First-principles data

At the r2SCAN with HSE06 band edges level, a Li dopant on a Ca site in CaZnO2 in No. 33 (remark: further charges may be stable) shows a full width at half maximum of the emission band at 300 K for electron capture at charge 0 of 0.52 eV.
According to r2SCAN with HSE06 band edges, an Al-on-Sb antisite in SrAl2Sb2O7 in No. 155 (in the growth that favours it most) (remark: further charges may be stable) has a formation energy with the Fermi level at midgap of 1.55 eV.
According to r2SCAN, the (110) surface of La3InO6 in Cmc21 (ending in O over La, from the bulk band edges) has a conduction band minimum below the vacuum level of 1.90 eV.
At the r2SCAN with HSE06 band edges level, a Be dopant on an Al site in strontium aluminum fluoride (SrAlF5) in No. 14 (site 4e at 0.3 0.21 0.66) shows a full width at half maximum of the emission band at 300 K for electron capture at charge 0 of 0.80 eV.